| Compound | Space group | Theory | Static dielectric constant | experiment |
|---|---|---|---|---|
| Ruddlesden-Popper Ba2PbO4 | I4/mmm | DFT (r2SCAN) | 26.6 | - |
| BiRbCs$_2$Cl$_6$ | No. 148 | r2SCAN+rVV10 | 7.4 | - |
| V$_5$Cs$_3$O$_{14}$ | No. 157 | DFT (r2SCAN) | 17.1 | - |
| AgSbS$_2$ | No. 36 | r2SCAN+rVV10 | 23.3 | - |
| AlPO$_4$-20 | - | r2SCAN+rVV10 | 3.1 | AlPO4 (phase not stated): static permittivity = 3 (microwave dielectric ceramic) |
| YB$_3$O$_6$ | No. 5 | DFT (PBEsol) | 5.9 | - |
| KSbTe$_2$ | No. 15 | r2SCAN+rVV10 | 19.8 | - |
| Ca8Si19O40F12 | P1 | DFT (PBEsol) | 5.4 | - |
| BiB$_3$O$_6$ | No. 5 | hybrid DFT (HSE06) | 4.7 | BiB3O6 (α, C2): static permittivity = 12 (single crystal, 298 K, component eps11, constant stress) |
| NaCaBO3 | P63/m | DFT (r2SCAN) | 8.7 | - |
| delafossite CuInO2 | R-3m | DFT (r2SCAN) | 8.2 | - |
| LiCdVO4 | Cmcm | DFT (r2SCAN) | 9.2 | - |
| LiCd2BrCl4 | P3m1 | r2SCAN+D4 | 7.0 | - |
| MgCl$_2$O$_4$ | No. 14 | r2SCAN+rVV10 | 5.0 | - |
| YOBr | No. 129 | r2SCAN+D4 | 12.5 | - |
| SnTc$_3$As$_6$ | No. 64 | r2SCAN+rVV10 | 38.3 | - |